Q: What does r2SCAN give for RuOs₃P₂O₁₀ (space group C2/m)?
A: The average bond length from Os to its 6 closest atoms is 2.100 Å and the average bond length from Ru to its 6 closest atoms is 2.107 Å.

Task: estimate the r2SCAN result for RuOsTe₂Se₂ (space group C2).
Answer: average bond length from Os to its 6 closest atoms 2.566 Å and average bond length from Ru to its 6 closest atoms 2.564 Å

Task: estimate the r2SCAN result for Ru₃OsTe₄Se₄ (space group C2/m).
Answer: average bond length from Os to its 6 closest atoms 2.573 Å and average bond length from Ru to its 6 closest atoms 2.563 Å